Calculated properties

| Crystal | Symmetry | System | Theory | Remark | Result |
|---|---|---|---|---|---|
| orthorhombic sodium titanium chloride Na2TiCl4 | Pbam | - | r²SCAN+U | - | r.m.s. amplitude of vibration of chlorine parallel to the a axis at 298 K 0.129 Å; Cl rms displacement from equilibrium along b, ⟨u_b²⟩^(1/2), at 298 K 0.138 Å; r.m.s. amplitude of thermal vibration of Cl along the c-axis at T = 298 K 0.128 Å |
| BiCrTiO6 | P42nm | - | r²SCAN+U | without LO-TO splitting | ω_max(Γ) 743 cm-1 |
| NaPb2IO6 | Fm-3m | - | r²SCAN | has imaginary modes; without LO-TO splitting | ω_max(Γ) 759 cm-1 |
| spinel MnSc2Se4 | - | at 300 K | r²SCAN | - | cubic anharmonic force as a percentage of the harmonic force at classical thermal displacements 20; Γ_4ph as a percentage of Γ_total for heat-carrying phonons 8; off-diagonal contribution to lattice thermal conductivity in percent 4 |